Computed values

Calculations on (001)-oriented polar orthorhombic HfO$_2$ (space group Pca2_1) between short-circuited (110)-oriented molybdenum electrodes (8 cation planes thick, bcc Mo strained to fit the film, abrupt single-domain model, polarization counted from cubic fluorite, with 1/2 H added for each outermost cation at its top interface) with PBEsol on r2SCAN+rVV10 geometries (remark: not checked against measurements; such voltages were far off in lab checks, mostly with the wrong sign) yield a built-in voltage (top electron barrier minus bottom, at zero displacement field) of -0.10 V.
With RPBE on r2SCAN+rVV10 geometries, we obtain for a short-circuited Pt(111)/wurtzite AlN(0001)/Pt(111) capacitor (8 cation planes thick, fcc Pt strained to fit the film, abrupt single-domain model, with 2/3 N added for each outermost cation at its top interface) (remark: not checked against measurements; an electrode reconstructed; such voltages were far off in lab checks, mostly with the wrong sign) a built-in voltage (top electron barrier minus bottom, at zero displacement field) of 0.05 V.
Calculations on a shorted PbZr$_{0.5}$Ti$_{0.5}$O$_3$-based FeCAP (P4mm phase, (001) orientation) with Pd(001) electrodes (16 cation planes thick, ending in (Zr,Ti)O2 below and PbO above, ordered alloy, fcc Pd strained to fit the film, single domain) with TASK on r2SCAN+rVV10 geometries (remark: not checked against measurements; sensitive to the k-mesh; sensitive to spin; an interface reacted; such voltages were far off in lab checks, mostly with the wrong sign) yield a built-in voltage (top electron barrier minus bottom, at zero displacement field) of 0.81 V.
Calculations on a shorted capacitor of polar (Pca21) Hf0.5Zr0.5O2 (111) between Ir(111) electrodes (6 cation planes thick, ordered alloy, fcc Ir strained to fit the film, abrupt single-domain model, polarization counted from cubic fluorite, with 1/2 O removed for each outermost cation at its top interface) with RPBE on r2SCAN+rVV10 geometries (remark: not checked against measurements; such voltages were far off in lab checks, mostly with the wrong sign) yield a built-in voltage (top electron barrier minus bottom, at zero displacement field) of -0.16 V.
With TASK on r2SCAN+rVV10 geometries, we obtain for (001)-oriented polar orthorhombic Hf$_{0.5}$Zr$_{0.5}$O$_2$ (space group Pca2_1) between short-circuited (110)-oriented tungsten electrodes (8-cation-layer film, cation-ordered, strained bcc W electrodes matching the film, abrupt single domain, cubic fluorite taken as zero polarization, Ti in place of W in the top electrode's first plane) (remark: not checked against measurements; a band edge is near the Fermi level in r2SCAN+rVV10, so carriers may spill into the film; electrons in the film probably pin an interface's barrier; such voltages were far off in lab checks, mostly with the wrong sign) a built-in voltage (top electron barrier minus bottom, at zero displacement field) of -1.20 V.
Calculations on a short-circuited Mo(110)/wurtzite Al$_{0.67}$Sc$_{0.33}$N(0001)/Mo(110) capacitor (8 cation planes thick, ordered alloy with zigzag chains of the rarer cation, bcc Mo strained to fit the film, abrupt single-domain model, with 1/3 N added for each outermost cation at its top interface) with TASK on r2SCAN+rVV10 geometries (remark: not checked against measurements; an electrode reconstructed; such voltages were far off in lab checks, mostly with the wrong sign) yield a built-in voltage (top electron barrier minus bottom, at zero displacement field) of 0.16 V.